First-principles data

Within r2SCAN+rVV10, a polar o-phase (Pca21) HfO₂ (111) film with 3 layers of metal ions and vacuum on both sides (c as the polar axis, uptake of 4 H₂O per surface plus transfer of 1 H⁺ from the positive to the negative surface, cell area 45 Å²) (remark: not checked against measurements) is found to have an average bond length of 3-fold coordinated O at the negative polar surface of 2.11 Å, a mean Bader charge q_B of oxygen with 3 cation neighbours at the negatively polarised face of -1.32 e, an average bond length of 4-fold coordinated O at the negative polar surface of 2.17 Å, a mean Bader charge q_B of oxygen with 4 cation neighbours at the negatively polarised face of -1.33 e, a mean metal–OH distance for OH bonded to 1 metal atom at the negative polar face of 2.16 Å and an average Bader charge q_B of OH attached to 1 cation on the negatively polarised face of -0.69 e.